Computed values

zinc-blende Si0.5Ge0.5, Re_{Si}, an ordered alloy, charge +1, spin 1, about Td symmetry, nucleus: Si with 4 Ge at 2.40 to 2.41 Å, 3.96 Å from the atom with the most spin, mean of 12 alike by HSE06 (remark: a mean over unlike nuclei or directions; the isotropic part lacks core polarization) → principal ²⁹Si hyperfine value (smallest in size) -12.0 MHz, principal ²⁹Si hyperfine value (middle in size) -12.0 MHz, principal ²⁹Si hyperfine value (largest in size) -16.0 MHz
monoclinic HfO2(-111) fluorinated to 18.3 F atoms/nm², C atom (bonded to H and 2 C; one of 5 alike) of intact adsorbed aniline, coverage = 0.76/nm2 by PBEsol ΔSCF on r2SCAN+rVV10 geometries (remark: not checked against measurements; the surface is metastable, as it has a lower form; a bond of the surface opens) → core-level C 1s binding-energy shift (relative to C bonded to H and 2 C in gaseous aniline, a mean over 5 such atoms) 0.77 eV
α-Al2O3(0001) (hydroxylated, bridging OH: 15.3 nm⁻²), band of the bend of OH bonded to two Al (mixed with the rock of CH3 bonded to Si; the lower in wavenumber of 2 such; 6 modes per cell) at the reacting site before the step O-SiMe3* + TiCl4 → O-TiCl3* + SiMe3Cl (earlier: SiMe3(NMe2) binds at O-H and loses NMe2 as HNMe2), cell area 1.4 nm² by r2SCAN+rVV10 (remark: such values missed their lab check in r2SCAN+rVV10) → harmonic wavenumber of the band's lowest mode 822 cm-1, harmonic wavenumber of the band's highest mode 912 cm-1, harmonic wavenumber (as seen by a field normal to the surface) 887 cm-1, harmonic wavenumber (as seen by a field parallel to the surface) 869 cm-1
In_Se in free-standing monolayer 1T-PtSe2 by HSE06 (remark: depends on the cell's size; a hybrid suits the metal reservoir poorly; not checked against measurements) → formation energy when neutral (from solid In and solid Se) 1.68 eV
Langmuir–Hinshelwood step CH3CH2OH* + I* → CH3CH2O* + HI* on the (110) surface of Mo precovered with 5.3 I per nm², surface cell area 1.12 nm² by harmonic transition-state theory on rev-vdW-DF2 (remark: this method missed its lab check on clean surfaces' barriers; the layer rearranges into a higher form than its reference, and a lower one may exist) → log10 of the forward rate constant in s⁻¹ (200 °C, per site at unit coverages) -2.2, log10 of the forward rate constant in s⁻¹ (300 °C, per site at unit coverages) 0.3, log10 of the forward rate constant in s⁻¹ (400 °C, per site at unit coverages) 2.2, log10 of the backward rate constant in s⁻¹ (300 °C, per site at unit coverages) 7.0
unsupported 6-cation-layer ZrO2 (001) slab cleaved from the monoclinic P21/c phase, 1 Al_Zr and 1 H_i in a bare 2×1 cell of 54 Å², dopants in the first cation layer by r2SCAN+rVV10 (remark: this method missed its lab check; includes a lasting rearrangement of the host) → segregation energy from the film's middle (negative if favorable) -1.586 eV per Al
rutile titanium(IV) oxide, Pd_{Ti}, spin-polarized, total moment 1 μB at charge state -1 and 2 μB at charge state -2 by r2SCAN (remark: depends on the cell's size) → mass-weighted displacement ΔQ between the charge states (-1/-2) 1.51 amu^½ Å, largest displacement of an atom between the charge states (-1/-2) 0.13 Å
amorphous In-Ga-Zn oxide (In:Ga:Zn = 1:1:4), H atom (neighbours Zn at 1.67 Å (which has 3 O), In at 1.97 Å (6 O); nearest O at 2.64 and 2.68 Å) at interstitial H (charge -1; as H on metal; nearest metals Zn at 1.7 Å, In at 2.0 Å, Zn at 2.8 Å, In at 3.3 Å and Zn at 3.4 Å) by r2SCAN (remark: such values missed their lab check, which had only other elements; a learned potential made the glass; usually not the lowest form at this charge) → quadrupole coupling C_Q of ²H 0.065 MHz, field-gradient asymmetry η 0.14
aluminum-doped HfO2 in the polar Pca2_1 phase, Al on 12.5% of cation sites with compensating V_O on 3.12% of O sites, (001)-oriented film at -2% biaxial strain, single Hf28Al4O62 special quasirandom structure, lowest unconstrained polarization-switching path found for 32 formula units by PBEsol (remark: not checked against measurements; a more distorted form of the stress-free polar phase is lower) → switching barrier 5.2 meV per formula unit
Rh(111) (clean surface), ordered monolayer of the thiol C11H22S (R-SH → RS* + ½ H2, R = undec-10-enyl), molecular coverage 4.02 nm⁻², 1 per periodic cell by rev-vdW-DF2 (remark: not checked against measurements) → reaction energy per molecule (from the uncoated surface and the gas, negative if favourable) -2.83 eV, reaction energy per area (from the uncoated surface and the gas, negative if favourable) -11.4 eV/nm², work function of the uncoated surface 5.47 eV
Ag substituting for one Ti atom at a depth of 1.1 Å in Si/Ti-terminated Ti5Si3(0001) by r2SCAN+rVV10 on rescaled rev-vdW-DF2 geometries (remark: the same calculation in rev-vdW-DF2 missed its lab check on pure metals; the slab may have a lower magnetic state) → substitution energy (Ag taken from solid Ag, Ti returned to solid Ti) 2.38 eV, segregation energy (from the like site 3.8 Å deep, negative if this site is favored) 0.04 eV
substitutional Pd on the Ta site in amorphous Ni50Ta50, mean of the per-site values by PBEsol on r2SCAN geometries (remark: the same calculation in r2SCAN missed its lab check; a learned potential made the glass; only 2 sites gave a value; sites were chosen for an easy hop of the host's atom) → activation energy of the vacancy hop relative to Ta's own (barrier difference less binding) 0.48 eV
interstitial O near the interfaces of HfO2 on an interfacial SiO2 layer on Si(001), 0.8 Å into the Si from interface 1, the upper (001) face of Si against SiO2, bonded to 2 Si at charge 0, bonded to 2 Si at charge -2, Fermi level at the VBM of Si, against O2 molecules by HSE06 (remark: one site in one model; the defect moves or rebonds away from this site; not converged with the cell's size; its depth differs with its charge; not checked against measurements) → formation energy (charge -2) -1.73 eV
substitutional Ge on the Ir site in amorphous Ir45Ta55, mean of the per-site values by r2SCAN (remark: not checked against measurements; a learned potential made the glass; only 2 sites gave a value; sites were chosen for an easy hop of the host's atom) → binding energy to a neighbouring Ir vacancy (positive if they attract) 0.14 eV, barrier to hop into a neighbouring Ir vacancy 0.64 eV
single Pt atom adsorbed on the H-passivated Ge(100)-2×1 surface with one H per dimer atom by PBEsol (remark: the same calculation in r2SCAN+rVV10 missed its lab check on metal adatoms; a lower site may have been missed; the adatom is metastable, as it's lower once it enters or rearranges the surface; it has partly or wholly broken a bond of the surface) → adsorption energy from the free atom (negative if bound) -4.937 eV
a single Co adatom on Pt(111) with a quarter monolayer of S by transition-state theory on PBEsol with r2SCAN+rVV10's prefactor (remark: not checked against measurements; the added element's arrangement is assumed) → rate per path of hopping in the easiest direction (25 °C) 220 s⁻¹, rate per path of hopping in the easiest direction (100 °C) 25000 s⁻¹, rate per path of hopping in the easiest direction (250 °C) 5.4e+06 s⁻¹, rate per path of hopping in the easiest direction (400 °C) 1.1e+08 s⁻¹
cubic yttrium(III) oxide, Al_{Y}-Al_{Y} pair, charge +1, spin 1/2, on the Y site with 6 O at a mean 2.28 Å and the Y site with 6 O at a mean 2.28 Å, about C1 symmetry, nucleus: Al with 5 O at 1.85 to 1.97 Å, part of the defect, 1.97 Å from the atom with the most spin by HSE06 (remark: a lower, rearranged state exists) → quadrupole coupling eQVzz/h of ²⁷Al 3.19 MHz, field-gradient asymmetry η 0.68, net spin on the atom (in its Voronoi cell) -0.010 electrons, net s spin on the atom (in its PAW sphere) -0.003 electrons, net p spin on the atom (in its PAW sphere) -0.005 electrons, net d spin on the atom (in its PAW sphere) -0.002 electrons
Re (space group P63/mmc), free-standing 1.9 nm thick (10-11) film, 18 atomic layers, both faces Re-terminated and cut 0.35 Å above the next layer, 300 K, current along [1-210] by PBEsol + non-self-consistent spin-orbit coupling on rescaled r2SCAN geometries (remark: not checked against measurements) → ballistic conductance per width 20.0 G₀/nm, ballistic conductance per cross-sectional area 0.819 ×10¹⁵ S/m², ratio to the bulk's ballistic conductance per area 0.842, ratio to the bulk's conductivity (at the same constant relaxation time) 0.602
columbium (space group #229), substrate-free layer, 1.17 nm thick, parallel to the (110) plane, 5 layers of atoms, upper face decorated with ordered fluorine adatoms at an areal density of 6.4 nm⁻² by r2SCAN (remark: this method missed its lab check on elements' work functions) → work function (mean of the top and bottom faces) 4.53 eV
InN:Se (P6₃mc) with [Se] = 8.9×10²⁰ cm⁻³ (2.78% of N sites), neutral dopants in a periodic supercell, undoped r2SCAN lattice parameters, without SOC by TASK on r2SCAN geometries (remark: not checked against measurements) → Fermi level above the conduction band edge 1.525 eV
interstitial Rh in a-SiCN:H with 21 at.% H, charge +3 e, most stable site in each amorphous cell, cell-averaged by r2SCAN (remark: the glass is a bond-switching model; the guest binds to a flaw of the glass in some cells) → Bader charge of Rh -0.15 e, net spin moment 0.0 μB
cadmium(II) telluride, Os_{Cd}, spin-polarized, total moment 2 μB at charge state 0 and 3 μB at charge state -1 by DD-r2SCAN (remark: the spin is unsure) → transition level above valence band (0/-1) 1.42 eV, transition level below conduction band (0/-1) 0.38 eV
splitting of adsorbed SiCl2I2 into adsorbed SiClI2 and one chlorine adatom on the silicon-terminated (210) face of HfSi (axis lengths b < c < a) by RPBE//rev-vdW-DF2 (remark: a pose with a barely broken bond is lower; it probably has a faster way to split) → activation barrier from the adsorbed reactant 0.20 eV
a-Al3O3N, reaction Al-O + NH3 → Al-NH2 + H-O of one molecule with one Al-O bond, cleavage of one typical 1.86 Å bond between the attacked Al (bonded to 5 O, 1 N) and O (bonded to 3 Al, at 129° and 140° to the cleaved bond) by r2SCAN+rVV10 (remark: barely checked against measurements; a learned potential made the glass; other bonds change too; probably about 0.2 eV too low, to judge by coupled cluster on molecules; the search is unsure in glasses with a metal; includes a lasting rearrangement of the glass) → transition-state energy (relative to the free gas and the empty glass) 3.44 eV
β-Si3N4(0001) with 6.0 NH2 and 6.0 NH per nm², band of the symmetric N-H stretch of weakly hydrogen-bonded NH2 bonded to Hf and Si (one mode per cell) at the reacting site before the step N-HfCl3* + N2H4 → N-HfCl2(NHNH2)* + HCl (earlier: HfCl4 binds at N-H and loses Cl as HCl), 1.5 nm² cell by r2SCAN+rVV10 → mean length of the stretching bonds 1.014 Å, Cartesian force constant between the bond's two atoms (along the bond) 40.5 eV/Å², hydrogen-bond length from H to Cl or N 2.35 Å
Ir(111) (clean surface), ordered monolayer of the carboxylic acid C8H8O2 (R-COOH → RCOO* + ½ H2, R = benzyl), molecular coverage 4.49 nm⁻², 2 per periodic cell by BEEF-vdW on rev-vdW-DF2 geometries (remark: this kind of calculation missed its lab check; such changes were mostly too negative) → change in work function on coating -1.76 eV
free-standing SnO2(100) (α-PbO2-type parent phase, Pbcn, No. 60, thickness of 2 cation layers), indices defined for lattice constants 4.7, 5.7, 5.2 Å, nothing adsorbed by r2SCAN+rVV10 (remark: not checked against measurements) → surface stress along the cell's 5.23 Å edge (positive if tensile) -3.19 N/m, surface stress perpendicular to the cell's 5.23 Å edge (positive if tensile) -1.08 N/m, magnitude of the shear surface stress along the cell's 5.23 Å edge 0.00 N/m
nitrogen vacancy near the Si3N4/GaN(1-100) interface, 0.5 Å into the GaN from interface 2, at a site bonded to 3 Ga + 1 Si, Fermi level at the VBM of GaN, against N2 molecules by HSE06 (remark: one site in one model; includes a wider rearrangement of the stack; not converged with the cell's size; not checked against measurements) → formation energy (charge +3) -0.89 eV, formation energy (charge +2) 0.86 eV
adsorbate-free GaSb(110), reaction As(CH3)3(g) → As(CH3)2* + CH3* (dissociative adsorption; As(CH3)2 goes to the Sb atom and CH3 to the Ga atom) at two bonded surface atoms (bare Ga and bare Sb), 1.58 nm² surface cell by RPBE//r2SCAN+rVV10 (remark: not checked against measurements; one fragment hasn't reached its own site; other bonds change too) → reaction energy (from the separated reactants to the product) 2.02 eV
cation-codoped polar orthorhombic HfO2 containing Sc (3.12% of cation sites) and P (3.12% of cation sites), stress-free, single Hf30ScPO64 special quasirandom structure, collective polarization reversal through the nonpolar tetragonal intermediate by HSE06 on r2SCAN+rVV10 geometries (remark: not checked against measurements; the tetragonal structure is distorted) → switching barrier 53.3 meV per formula unit
tantalum(III) nitride (space group #189), one P atom captured by the N monovacancy, P adjacent to 5 Ta and 2 N by PBEsol on rescaled r2SCAN geometries (remark: not checked against measurements; the small cell strains the interstitial, raising its energy) → binding energy of interstitial P to the vacancy (positive if they attract, without zero-point energy) 3.91 eV, binding energy of interstitial P to the vacancy (positive if they attract, with zero-point energy from r2SCAN) 3.91 eV
In-Ga-Zn oxide (amorphous, 1:4:1 metal atomic ratio), O atom (bonded to 1 In, 1 Ga and 1 Zn; 2.78 Å from the defect) at interstitial H (charge -1; as H on metal; nearest metals Ga at 1.6 Å, Zn at 2.4 Å, Ga at 2.8 Å, Zn at 2.9 Å and Ga at 3.0 Å) by LAK on r2SCAN geometries (remark: such values missed their lab check; a learned potential made the glass; usually not the lowest form at this charge) → quadrupole coupling C_Q of ¹⁷O 4.92 MHz